{"compound": "nonpolar o-phase (Pbcn) Hf₀.₅Zr₀.₅O₂ (100) film with 5 layers of metal ions and vacuum on both sides", "system": "hkl relative to a 4.9 Å × 5.7 Å × 5.2 Å cell, alternating Hf and Zr cation planes, unpassivated", "method": "r²SCAN+rVV10", "remark": "not checked against measurements", "average surface M–O_2c bond length [Å]": 1.97, "average Bader charge of surface O_2c [e]": -1.23, "average surface M–O_3c bond length [Å]": 2.08, "average Bader charge of surface O_3c [e]": -1.32}